Simulation summary

Calculations on an O atom (bonded to 2 In and 1 Zn; 2.97 Å from the defect) at an O vacancy (charge +2; the missing O was bonded to 2 In and 2 Zn; nearest metals In at 2.2 Å, In at 2.4 Å, Zn at 2.7 Å, Zn at 2.9 Å and Zn at 3.1 Å) in amorphous InGaZnO4 (cooled at 270 K/ps) with HSE06 on r2SCAN geometries (remark: such values missed their lab check; a learned potential made the glass) yield a nuclear quadrupole coupling constant C_Q of ¹⁷O of 4.39 MHz.